First-principles data

Pt2LaCa7 [#12], wavelength: 633, thickness: 10 / r²SCAN, for the best-conducting or the mean polarisation (remark: above a zero of ε1 at 3.39 eV that is too damped to count) / ħω_p of the lowest plasmon (most conductive polarisation or polarisation average): 9.89 eV